First-principles data

PtPdGe2 (P-3m1)
functional: r2SCAN
average volume of palladium atoms by Bader partitioning: 17.5 Å³
average volume of platinum atoms by Bader partitioning: 20.1 Å³
average volume of germanium atoms by Bader partitioning: 15.3 Å³

Y4Sb2AsSe (P2/m)
functional: r2SCAN+rVV10
D(EF): 0.23 per eV per atom

Mg3Ca2Sr2 (Cmmm)
functional: r2SCAN
imaginary part of the interband dielectric function at 0.5 eV: 60
imaginary part of the interband dielectric function at 0.75 eV: 25
imaginary part of the interband dielectric function at 1 eV: 20
imaginary part of the interband dielectric function at 1.25 eV: 12
imaginary part of the interband dielectric function at 1.5 eV: 7.3
imaginary part of the interband dielectric function at 2 eV: 8.2

AgYSrS3 (Cmcm)
functional: r2SCAN
electric field gradient Vzz at Ag: 3.68 ×10²¹ V/m²
asymmetry parameter η of the Ag EFG tensor: 0.50
electric field gradient Vzz at Sr: -2.02 ×10²¹ V/m²
asymmetry parameter η of the Sr EFG tensor: 0.96
magnitude of CQ(Sr): 14.9 MHz
highest zero-field quadrupole resonance frequency of the Sr nuclei: 2.29 MHz

In2ZnCu4Mg (P4/mmm)
functional: r2SCAN
volume per atom: 15.1 A^3/atom

C9H12OS5 (P-1)
functional: r2SCAN+rVV10
effective mass of electrons at an angle of 14° to [110]: 1.9 m_0
effective mass of electrons at an angle of 8° to [1−1−1]: 4.3 m_0
effective mass of electrons at an angle of 8° to [101]: 9.5 m_0

Ga12ZrSc3 (P4/mmm)
functional: r2SCAN
400–700 nm absorption cross section per volume of a sphere in water in the small-particle limit: 10 μm²/μm³
700–1350 nm absorption cross section per volume of a sphere in water in the small-particle limit: 4.4 μm²/μm³

InBiTeS2 (P2_1/m)
functional: r2SCAN+rVV10 shifted to the HSE06 gap
refractive index at 589 nm at 28° to the c axis: 4.02
refractive index n along [010] at λ = 589 nm: 4.29
refractive index at 589 nm in a direction 22° from the a axis: 4.87